CsCoS₂ [Immm], -2.25% isotropic strain within the (100) plane by HSE06 (remark: doubtful: the run may have ended in a false, metastable or unconverged electronic or spin state) -> largest atomic spin magnetic moment 1.289 μ_B
H₄NiO₂F₂ [C2/m] by rev-vdW-DF2 -> largest atomic spin magnetic moment 1.670 μ_B
Co₂Ir₂NiAg [Amm2], parallel magnetic moments by optB88-vdW+SOC -> largest atomic spin magnetic moment 1.415 μ_B, maximum absolute local orbital moment 0.132 μ_B
C6H14Cl4CoSb2 [P21/c] by r2SCAN+D3(BJ) -> largest atomic spin magnetic moment 2.541 μ_B